rev-vdW-DF2 run on CH3CH(CH3)O* on Mo(110) finished: shortest adsorbate-to-substrate O–Mo bond distance = 2.14 Å, longest carbon-carbon bond length in the adsorbate = 1.52 Å, intra-adsorbate C–O bond length = 1.48 Å
r²SCAN+rVV10 run on clean dimer-reconstructed Si(001)-2×1, four dimers per supercell, reaction SiH2Cl2(g) → SiHCl2* + H* (dissociative adsorption) at the two atoms of one dimer (bare Si and bare Si), A = 1.18 nm² per surface cell (remark: this method missed its lab check on barriers; a barrierless path may exist) finished: activation energy with respect to the adsorbed reactant = 0.34 eV, ΔETS with reactants at infinite separation as reference = -0.12 eV, Ea,rev = 2.36 eV, max(Ej − Ei) over all states i and later states j of the reaction path = 0.34 eV
HSE06-D3//r²SCAN+rVV10 run on Nb(OEt)5 adsorbed on hydroxylated α-Al2O3(0001), with 15.3 bridging OH per nm², molecular adsorption, coverage 0.73 nm⁻² (remark: not checked against measurements; counts from the monomer, though the vapour can be largely dimers) finished: adsorption energy (negative if bound) = -2.07 eV
DFT-r2SCAN run on InGaZnO4 [P2/m], V_{Zn}-V_{O} complex, ordered rows of gallium and zinc, defect charge 0, at the oxygen position 1.88 to 2.15 Å from 2 Ga and 1.97 Å from 2 Zn (remark: such values missed their lab check, which had only other elements) finished: Ga 2p binding energy shift relative to defect-free bulk in the initial-state approximation (single atom 2.7 Å from the defect centre) = 0.32 eV, Zn 2p binding energy shift relative to defect-free bulk in the initial-state approximation (single atom 2.7 Å from the defect centre) = 1.05 eV, Ga 2p binding energy shift relative to defect-free bulk in the initial-state approximation (single atom 2.8 Å from the defect centre) = 0.94 eV, Ga 2p binding energy shift relative to defect-free bulk in the initial-state approximation (single atom 3.4 Å from the defect centre) = -0.37 eV, Zn 2p binding energy shift relative to defect-free bulk in the initial-state approximation (single atom 3.4 Å from the defect centre) = -0.39 eV, Zn 2p binding energy shift relative to defect-free bulk in the initial-state approximation (single atom 4.1 Å from the defect centre) = -0.30 eV
DFT-r2SCAN run on NiAl [Pm-3m], free-standing (100) slab, 1.29 nm thick,, 9 atomic planes, Al termination on each side, ordered F adsorption on the top surface at 6.1 atoms nm⁻² finished: relaxed interlayer distance between layers 1 and 2 from the top = 1.309 Å, relaxed interlayer distance between layers 2 and 3 from the top = 1.508 Å, relaxed interlayer distance between layers 3 and 4 from the top = 1.426 Å
r²SCAN with HSE06 band edges run on α-Ga2O3, Cr_{i} center, chemical potentials referenced to the elemental phases (remark: a lower state may be missing; an unsure finite-size correction; not checked against measurements) finished: defect formation energy E^f for a mid-gap Fermi level = -1.22 eV, lowest-formation-energy charge state at midgap = 3 e
PBEsol + defect scattering theory run on Ir [Fm-3m], Os_{Ir} center (remark: spin-orbit coupling would change it) finished: dρ_0/dc (c → 0) = 0.448 μΩ cm per at.%
PBE0-D3(BJ) run on gaseous B(iBu)Cl2 finished: central-atom-to-ligand B-C distance = 1.555 Å, central-atom-to-ligand B-Cl distance = 1.752 Å, IAO charge on the central B = 0.23 e, QTAIM charge on the central B = 2.02 e
transition-state theory on RPBE with PBEsol's prefactor run on lone Cu ad-atom on Hf(0001) (remark: the same calculation in r2SCAN+rVV10 missed its lab check on barriers; the slab's magnetism may be an artefact) finished: k_hop per path along the easiest direction (T = 25 °C) = 1.8e+10 s⁻¹, k_hop per path along the easiest direction (T = 100 °C) = 4.6e+10 s⁻¹
optB88-vdW//rev-vdW-DF2 run on reaction 1.321 TaSi2(s) + TaF5(g) → 0.4643 Ta5Si3(s) + 5/4 SiF4(g) (remark: this method missed its lab check, putting depositions too far uphill) finished: ΔE_rxn (electronic) = -1.34 eV, Gibbs free energy change at 200 °C for gaseous reactants and products each at 1 bar = -1.32 eV, Gibbs free energy change at 300 °C for gaseous reactants and products each at 1 bar = -1.33 eV, Gibbs free energy change at 400 °C for gaseous reactants and products each at 1 bar = -1.33 eV
transition-state theory on optB88-vdW//r²SCAN+rVV10 run on a-SiO2 with a surface OH coverage of 4.1 per nm², reaction O-H* + AlCl3 → O-AlCl2* + HCl at a full inhibitor layer of (dimethylamino)trimethylsilane (bound by SiMe3(NMe2) + H* → SiC3H9* + C2H7N; 2.8 per nm²), less one molecule per cell,, lateral cell area 1.45 nm², under 10 Pa of gas (remark: not checked against measurements; one patch of a glass that a learned potential made; the slab has a lower form; with estimated vibrations) finished: Arrhenius activation energy of the surface reaction starting from the adsorbed state at 250 °C = 0.64 eV, log10 k_fwd (k_fwd in s⁻¹, adsorbed reactant) at 250 °C = 6.9, log10(k_−1/s⁻¹) for the reverse step at 250 °C = 7.4, Arrhenius activation energy for desorption of the gaseous product at 250 °C = 0.38 eV, log10[k_des(product) (s⁻¹)] at 250 °C = 12.0, log10 of the reaction probability at 250 °C = 0.0
DD-r²SCAN run on rhombohedral LaAlO3, H_{i}-F_{O} complex, lowest-energy structure taken separately for each charge (remark: rough, as the host's stress is far from linear; the pair may not be bound; not checked against measurements) finished: pressure coefficient of ε(+2/0) − EV = 11 meV/GPa, pressure coefficient of the (+2/0) transition level relative to the conduction band, as depth below the CBM = -20 meV/GPa
r²SCAN+rVV10 run on GaN in the flat-layer P6_3/mmc-type hexagonal structure (planarity imposed), cation sites 18.8% occupied by Zr and 6.25% vacant for charge neutrality, fully relaxed Ga36Zr9N48 supercell, one special quasi-random structure finished: average AIM (Bader) charge of Ga = 1.68 e, average AIM (Bader) charge of Zr = 2.33 e, average AIM (Bader) charge of N = -1.70 e
r²SCAN+rVV10//rev-vdW-DF2 run on *NCHO + *O → *NCO + *OH on Cu(111) (remark: not checked against measurements) finished: reaction energy with each species adsorbed separately = -1.02 eV
ωB97M-V//PBE0-D3(BJ) run on gas-phase reaction Ru(dmp)3 → Ru(dmp)2 + dmp, dmp: 3-dimethylaminopropyl (remark: not checked against measurements) finished: bond dissociation enthalpy, ΔH_298 = 205.6 kJ mol⁻¹, reaction Gibbs energy, ΔrG, at T = 298 K and p = 1 bar = 138 kJ mol⁻¹, reaction Gibbs energy, ΔrG, at T = 500 K and p = 1 bar = 92 kJ mol⁻¹, reaction Gibbs energy, ΔrG, at T = 700 K and p = 1 bar = 46 kJ mol⁻¹
r²SCAN+rVV10 run on substrate-free Hf0.5Zr0.5O2 film with a thickness of 8 cation layers, cut parallel to the (101) plane of the polar Pca21 crystal, polar axis c, Hf and Zr in alternate planes, with 1 × (O replaced by N on the positive face and O replaced by F on the negative face) per 37 Å² cell (remark: not checked against measurements) finished: ECN of cation layer 7 from the P+ surface = 6.6, ECN of cation layer 8 from the P+ surface = 5.2